{"formula": "LaAg3In2(10-10) surface", "sg": "#194", "case": "film thickness 4.1 Å", "xc": "DFT-r2SCAN", "E_surf [J/m²]": 0.86}